First-principles data

In experiments on unstrained LaGaO3 (orthorhombic perovskite, Pnma), the band gap is 4.4 eV.
Task: estimate the r²SCAN result for rhombohedral LaGaO₃ [R-3c] (ε_biax = +1.5% in the (0001) plane, all other strains zero).
Answer: calculated minimum vertical band gap 4.191 eV